First-principles data

Task: estimate the PBEsol result for rhombohedral MgGeTi2O6 (R3).
Answer: average volume per atom 10.9 Å³ per atom